## intermediate formed when WH3(O)Cl undergoes gas-phase ligand exchange with BH3 to yield WH4(O) and BH2Cl, on the singlet surface, new bonds made with the old ones still present
PBE0-D3(BJ)//ωB97X-D3(BJ) results
remark: not checked against measurements
enthalpy relative to the separated reactants at 298 K: -110.1 kJ mol⁻¹

## cubic hafnium carbide (space group Fm-3m), Cl bound to the Hf vacancy, Cl surrounded by 5 Hf and 5 C, with matrix C pushed off the regular sites
RPBE on rescaled r²SCAN geometries results
remark: not checked against measurements; the lone vacancy reconstructs, with host C displaced off the lattice sites
binding energy of interstitial chlorine to the vacancy excluding ZPE (positive for attraction): 5.94 eV
Cl–vacancy binding energy (relative to interstitial Cl, positive for attraction, with r2SCAN ZPE correction): 5.95 eV

## Sb substituting for Si at the coincidence interface of tetragonal WSi2(110) with N-terminated TiN(111), interfacial solute density of one atom per 0.71 nm², 4:9 surface cells in coincidence at 0.2°, TiN side strained by 1.2% and 0.4%
r²SCAN results
remark: this method missed its lab check; an idealized interface, with no sites tried inside the TiN; the fracture surfaces are metastable
change in ideal work of separation per segregant atom, Rice-Wang thermodynamic model, segregant on the TiN fracture surface (negative if embrittling): -0.27 eV
change in interfacial work of separation ΔW_sep per area, solute on the TiN side after fracture: -0.06 J/m2

## isolated Ni adatom on strained Ru(0001) (in-plane εxx = εyy = −1.5%)
transition-state theory on PBEsol with r²SCAN+rVV10's prefactor results
remark: not checked against measurements
jump rate per path along the easiest diffusion direction at 25 °C: 4.1e+08 s⁻¹
jump rate per path along the easiest diffusion direction at 100 °C: 2.5e+09 s⁻¹
jump rate per path along the easiest diffusion direction at 250 °C: 2e+10 s⁻¹
jump rate per path along the easiest diffusion direction at 400 °C: 6.3e+10 s⁻¹

## wurtzite Al0.75Sc0.25N with P on 4.17% of the anion sites, stress-free, one quasi-random Al36Sc12P2N46 cell, lowest unconstrained path found for polarization reversal in 48 formula units
LDA results
remark: not checked against measurements
polarization reversal barrier: 78.0 meV per formula unit

## GaP (F-43m) at 6.25% Sn occupancy of the Ga site (1.5×10²¹ Sn atoms per cm³), regularly spaced neutral dopants, constrained to the pristine r2SCAN cell, no SO coupling
LAK on r²SCAN geometries results
remark: not checked against measurements
Fermi energy referenced to the CBM (RBA, dopant-free host, same electron density): 0.308 eV
N(EF) of the undoped host with rigid bands filled to the same electron concentration: 9.9e+21 per eV per cm³

## gaseous Ru(vtms)(CO)4, name: tetracarbonyl(vinyltrimethylsilane)ruthenium
binary-encounter-Bethe (BEB) theory on G0W0 levels//ωB97X-D3(BJ) results
remark: not checked against measurements
Maxwellian-averaged ionization rate coefficient at an electron temperature of 2 eV: 1.1e-15 m³/s
Maxwellian-averaged ionization rate coefficient at an electron temperature of 3 eV: 7.9e-15 m³/s
Maxwellian-averaged ionization rate coefficient at an electron temperature of 5 eV: 4.8e-14 m³/s
Maxwellian-averaged ionization rate coefficient at an electron temperature of 10 eV: 2.5e-13 m³/s

## hexagonal palladium silicide (space group P-62m), substitutional copper on the palladium site, most stable of the symmetry-inequivalent sites
r²SCAN results
partial charge on copper from Bader analysis: 0.09 e
magnetic moment on the Cu atom: 0 Bohr magnetons
relaxation volume: -2.2 Å³
shortest copper-silicon distance: 2.44 Å
shortest copper-palladium distance: 2.71 Å

## gaseous MoI, name: molybdenum monoiodide
G0W0@ωB97X-D3(BJ)//ωB97X-D3(BJ) results
remark: not checked against measurements
binding energy of the occupied level numbered 7 from the HOMO, degenerate sets counted once: 10.5 eV
binding energy of the occupied level numbered 8 from the HOMO, degenerate sets counted once: 19.8 eV

## MoH2Cp2 adsorbed on Si-terminated tetragonal MoSi2(112) precovered with 4.8 I per nm², 1.65 nm² cell
r²SCAN+rVV10//rev-vdW-DF2 results
remark: the same calculation in rev-vdW-DF2 missed its lab check on clean surfaces; the surface itself rearranges; the layer rearranges into a higher form than its reference, and a lower one may exist
adsorption energy (negative values indicate binding): -1.10 eV

## CH3 adsorbed at 2.9 CH2CHCH2 nm⁻² precoverage on the Ni-terminated δ-Ni2Si(100) surface (axes b<a<c), in-plane cell area 1.05 nm²
RPBE//rev-vdW-DF2 results
remark: the same calculation in rev-vdW-DF2 missed its lab check on clean surfaces
adsorption energy (negative values indicate binding): -1.33 eV
change in adsorption energy relative to the clean surface (positive = weaker binding): 0.31 eV

## amorphous InGaZnO4 quenched at 3 K/ps, O atom (neighbours Ga at 1.87 Å (which has 4 O), Zn at 2.09 Å (4 O), In at 2.15 Å (5 O), In at 2.27 Å (6 O); 2.25 Å from the defect) at an O vacancy (charge +2; the missing O was bonded to 2 In, 1 Ga and 1 Zn; nearest metals In at 2.0 Å, Zn at 2.1 Å, Ga at 2.3 Å, In at 2.8 Å and In at 2.8 Å), spectrum broadened by 1 eV, photon energies calibrated using the experimental ZnO peak
LAK with a full core hole on r²SCAN geometries results
remark: such values missed their lab check; a learned potential made the glass; includes a lasting rearrangement of the glass
oxygen K-edge XAS onset (0.25 Mb cross-section threshold): 532.10 eV
O K-edge XAS intensity-weighted average energy (IWAE, 528–548 eV): 538.42 eV
energy position of peak 1 of 2 in the O K-edge X-ray absorption near-edge structure: 535.0 eV
O K-edge absorption peak energy (2nd of 2 peaks): 538.5 eV

## Ge (Fd-3m) with Mn on 1.56% of the Ge sites (6.8×10²⁰ cm⁻³), periodic array of neutral dopants, at the undoped r2SCAN lattice, no spin-orbit coupling, conduction band edge taken at L
TASK on r²SCAN geometries results
remark: not checked against measurements; its carriers are neither clearly free nor bound
dopant-induced shift of the lowest split conduction-band-edge level in the minority spin channel: 0.052 eV
spectral weight, lowest split CBM level (minority spin): 71 %
shift of the second-lowest minority-spin CBM-derived level upon doping: 0.362 eV
spectral weight of the second-lowest CBM-derived level (minority spin): 12 %

## bare TiN(100), C atom (bonded to 2 H and 2 C; one of 2 alike) of intact adsorbed BuOH, coverage 0.86 per nm²
PBEsol ΔSCF on r²SCAN+rVV10 geometries results
remark: not checked against measurements; the hole is probably overscreened in this small cell
core-level C 1s binding-energy shift (relative to C bonded to 2 H and 2 C in gaseous BuOH, a mean over 2 such atoms, after adding the adsorbate-free surface's work function): -1.25 eV

## interstitial F atom in the vicinity of the a-Al2O3/a-InGaZn4O7 interface, 0.3 Å deep in a-Al2O3 from interface 1, 2 Al bonded in charge state +3, 1 Al + 1 Zn bonded in charge state -1
HSE results
remark: one site in one model; a metastable level; the glass itself may hold the carrier; this method missed its lab check
Fermi level above the amorphous InGaZn4O7 VBM at which charge states 0 and -1 have equal formation energy: 0.88 eV
trap level (0/-1) below EC of a-InGaZn4O7: 1.59 eV
Fermi level above the amorphous Al2O3 VBM at which charge states 0 and -1 have equal formation energy: 0.75 eV
trap level (0/-1) below EC of a-Al2O3: 4.69 eV

## a-Ga-Zn-O (cation ratio Ga:Zn = 1:1), O atom (of a hydroxyl; neighbours Ga at 1.89 Å (which has 4 O), Ga at 1.92 Å (4 O); H at 0.982 Å; 0.98 Å from the defect) at interstitial H (charge +1; as a hydroxyl; nearest metals Ga at 2.4 Å, Ga at 2.5 Å, Ga at 2.6 Å, Zn at 2.9 Å and Zn at 3.1 Å)
r²SCAN ΔSCF results
remark: a learned potential made the glass; includes a lasting rearrangement of the glass; without the cell's charged background, about 0.2 eV higher per unit of positive charge
O 1s core-level shift (CLS) from the mean O binding energy in the pristine film: 1.88 eV

## o-hafnia (space group Pca2_1), lanthanum–fluorine defect pair (La_{Hf}–F_{O}), charge -1, spin 1/2, on the O site with 3 Hf at a mean 2.10 Å, about C1 symmetry, nucleus: La with 7 O at 2.20 to 2.77 Å and 1 F at 2.47 Å, part of the defect, 3.82 Å from the atom with the most spin
HSE results
remark: hardly checked against measurements for such a metal; this charge is never the stable one; the electron may be partly the host's own; the isotropic part lacks core polarization
¹³⁹La isotropic hyperfine coupling constant: 2.75 MHz
anisotropic ¹³⁹La hyperfine coupling constant b (A∥ = a + 2b): 0.80 MHz

## wurtzite ZnO (space group P63mc), Ag on Zn's site next to a vacancy of O, net spin 0 μB at charge +1 and 1 μB at charge 0
r²SCAN results
remark: one charge is never the lowest (negative U); such values missed their lab check
lattice relaxation energy in charge state +1, starting from the relaxed structure of charge state 0: 0.69 eV
Huang-Rhys parameter for charge state +1, from the relaxed geometry of charge state 0: 45
effective vibrational quantum ħΩ at charge +1 along the generalized coordinate Q between charge states +1 and 0: 11 meV
lattice relaxation energy in charge state 0, starting from the relaxed structure of charge state +1: 0.86 eV
Huang-Rhys parameter for charge state 0, from the relaxed geometry of charge state +1: 40
effective vibrational quantum ħΩ at charge 0 along the generalized coordinate Q between charge states +1 and 0: 17 meV

## clean Cu2O(111), surface Cu atom (bonded to H and O; 0.9 Å below the adsorbate-free surface's top heavy atom) beside reacted SiH2(NEt2)2 (split into C8H21N2Si (on Cu and O) and H (on Cu)), adsorbate coverage of 0.81 per nm²
PBEsol ΔSCF on r²SCAN+rVV10 geometries results
remark: its lab check passed, but had no case like this; another termination may be more stable; the surface is metastable, as it has a lower form; includes a rearrangement of the slab; other products may be lower; less sure for a transition metal in a compound
ΔBE(Cu 2p3/2) vs. the substrate peak: 0.47 eV

## H/Mo(110) at a coverage of 4.8 atoms/nm², recoil ejection of MoH from the surface, MoH kicked as a unit along the outward surface normal, shared ligands included, bound by 10 Mo-Mo, 1 Mo-H and 2 H-Mo bonds, Mo 1.10 Å below the topmost atom, 0.84 nm² supercell, T = 0 K, one 7.958 eV recoil trajectory
r²SCAN molecular dynamics results
ΔPE at 150.39 fs: 7.02 eV
ΔPE at 198.79 fs: 7.24 eV

## gas-phase dissociative electron attachment e⁻ + Nb(NtBu)(OH) → Nb(OH)⁻ + NtBu
CCSD(T)//ωB97X-D3(BJ) results
remark: not checked against measurements; a ground state's spin is unsure
thermodynamic energy threshold E_thr at 0 K: 4.77 eV

## monoclinic ZrO2 (space group P21/c), Al on Zr's site next to Cl on O's site, in its lowest form at each charge
r²SCAN results
remark: not checked against measurements
minimum principal component of the elastic dipole tensor for q = 0 (positive = expansive): -5.2 eV
intermediate eigenvalue of the elastic dipole tensor in charge state 0 (positive for lattice expansion): 6.4 eV
largest principal value of the elastic dipole tensor in charge state 0 (positive for lattice expansion): 14.0 eV

## 4H-silicon carbide (space group P6_3mc), substitutional manganese on the silicon site, 4H, Si(k) site, charge state -1, 4 unpaired electrons, free-carrier scattering neglected, defect concentration 1 × 10²⁰ cm⁻³
HSE06 (partly with r²SCAN force constants) + T-matrix and Boltzmann transport results
remark: the same calculation in r2SCAN missed its lab check on dopants that give free carriers; leaves out scattering by the defect's spin or reorientation; rough, as its electronic state depends on the k-points
mean phonon-defect scattering rate τ⁻¹ at 2 THz from the mass perturbation VM alone: 0.070 ns⁻¹
mean phonon-defect scattering rate τ⁻¹ at 3 THz from the mass perturbation VM alone: 0.41 ns⁻¹
mean phonon-defect scattering rate τ⁻¹ at 4 THz from the mass perturbation VM alone: 1.6 ns⁻¹
mean phonon-defect scattering rate τ⁻¹ at 6 THz from the mass perturbation VM alone: 18 ns⁻¹
mean phonon-defect scattering rate τ⁻¹ at 8 THz from the mass perturbation VM alone: 97 ns⁻¹
mean phonon-defect scattering rate τ⁻¹ at 12 THz from the mass perturbation VM alone: 42 ns⁻¹

## substitutionally Al-doped w-CdS (P6₃mc), Al_Cd at 2.78% site fraction of the Cd sublattice, 5.5×10²⁰ cm⁻³, periodically repeated neutral impurity, at the pure host's r2SCAN+rVV10 lattice constants, SOC not included
r²SCAN results
remark: not checked against measurements
band velocity renormalization v/v_undoped at the Fermi surface (corrected for Brillouin-zone folding): 0.99
spectral weight of the band crossing EF after unfolding: 98 %
aluminum admixture in the band at the Fermi energy: 0.9 %
wavefunction weight of the undoped band on the replaced atom at kF: 1.3 %